Simulation summary

## cubic RuCuZnSn in F-43m
r2SCAN+SOC results
density of electronic states g(E) within roughly 0.2 eV on either side of the Fermi level: 0.492 states/eV per atom
mean Fermi velocity ⟨v<sub>F</sub>⟩: 6.169 10⁵ m/s